Simulation summary

Q: What does PBEsol give for diffusion of the pair of substitutional Sb and a vacancy on Si sites along the (114)[1-10] symmetric tilt grain boundary in C11b MoSi2 (remark: not checked against measurements)?
A: The segregation energy referenced to the identical defect in bulk MoSi$_2$ (negative values favor segregation) is -3.34 eV.